DFT results

[r2SCAN+U+rVV10] TlCoFe2Cl8 in P-1, No. 2: Co-projected spin moment magnitude from a calculation with spin-orbit coupling = 2.63 μ_B, Fe-projected spin moment magnitude from a calculation with spin-orbit coupling = 3.69 μ_B, net μ_spin (SOC) = 6.00 μB per formula unit
[r2SCAN+rVV10] Na3Ba2EuBiSb2 in Amm2, No. 38: Eu-projected spin moment magnitude from a calculation with spin-orbit coupling = 6.93 μ_B, net μ_spin (SOC) = 6.98 μB per formula unit
[r2SCAN] Rb2NiNp3O12 in R-3m, No. 166: Ni-projected spin moment magnitude from a calculation with spin-orbit coupling = 1.58 μ_B, net μ_spin (SOC) = 2.94 μB per formula unit
[r2SCAN] YbBO3 in R-3c: Yb-projected spin moment magnitude from a calculation with spin-orbit coupling = 0.86 μ_B, net μ_spin (SOC) = 0.92 μB per formula unit